DFT results

We ran DFT-HSE06 on Zn-site Li next to Zn-site Ag in ZnO (charge -1, spin 1/2, about Cs symmetry, nucleus: Ag with 4 O at 2.02 to 2.31 Å, part of the defect and with the most spin) (remark: transition-metal guests' couplings missed their lab check; the orbital term is left out, and may be large) and found that its isotropic component of the silver-107 hyperfine tensor is -13.7 MHz and its anisotropic ¹⁰⁷Ag hyperfine constant b (A$_∥$ = a + 2b) is -29.5 MHz.
When Zr-site Ag in baddeleyite (ZrO$_2$) (charge 0, spin 1/2, about C1 symmetry, nucleus: Ag with 4 O at 1.94 to 2.01 Å, part of the defect, 3.02 Å from the atom with the most spin) is calculated with r2SCAN on HSE06 geometries (remark: transition-metal guests' couplings missed their lab check; a lower, rearranged state exists), the isotropic component of the silver-107 hyperfine tensor is 0.95 MHz and the anisotropic ¹⁰⁷Ag hyperfine constant b (A$_∥$ = a + 2b) is -0.48 MHz.